First-principles data

α-cristobalite SiO2(101) with 4.9 Q3 silanols (single Si-OH) per nm², reaction O-Ga(NMe2)2* + H → O-Ga(NMe2)(NMeCH2)* + H2 (hydrogen abstraction by a radical; following O-H* + Ga(NMe2)3 → O-Ga(NMe2)2* + HNMe2; the grafted Ga is bonded to one O and one OH of the surface), lateral cell area of 1.63 nm²
functional: ωB97M-V//r²SCAN+rVV10
remark: not checked against measurements
E_ads before reaction (negative = bound): 0.15 eV
net reaction energy including product desorption, from separated reactants to separated products: -0.57 eV
reaction energy for the lowest-energy site found, between separated reactants and separated products: -0.66 eV
energy of the adsorbed products relative to the separated reactants, before desorption: -0.50 eV

bare Ge(111)-(2×2) surface with adatoms, reaction PCl3(g) → PCl2* + Cl* (dissociative adsorption; PCl2 goes to the Ge adatom and Cl to the Ge rest atom) at an adatom and the nearest rest atom (bare Ge and bare Ge), lateral cell area of 1.66 nm²
functional: HSE06-D3(BJ)//r²SCAN+rVV10
remark: not checked against measurements
E_ads before reaction (negative = bound): -0.79 eV
overall reaction energy, from the separated reactants to the product: -1.86 eV

β-Si3N4(0001) with 6.0 NH2 and 6.0 NH per nm², reaction N-SiH(NMe2)2* + N → N-SiH(NMe2)(NMeCH2)* + NH (hydrogen abstraction by a radical; following N-H* + SiH(NMe2)3 → N-SiH(NMe2)2* + HNMe2; the grafted Si is bonded to one NH of the surface), 1.50 nm² cell
functional: HSE06-D3(BJ)//r²SCAN+rVV10
remark: not checked against measurements; no other adsorption site was searched
adsorption energy E_ads of the reactant (negative = exothermic): -0.08 eV

Si(100)-(2×1), with one NH2 and one H on each dimer, and every NH2 on the same side of the row, reaction N-H* + Sn(NMe2)4 → N-Sn(NMe2)3* + HNMe2 (first ligand exchange), 1.18 nm² cell
functional: rev-vdW-DF2//r²SCAN+rVV10
remark: not checked against measurements
adsorption energy E_ads of the reactant (negative = exothermic): -0.82 eV
reaction energy after byproduct desorption, relative to the separated reactants: -0.54 eV
net energy change from isolated reactants to isolated products at the most favorable site examined: -0.70 eV
reaction energy ΔEr before product desorption, referenced to the separated reactants: -0.77 eV
desorption energy E_des of the gaseous product: 0.23 eV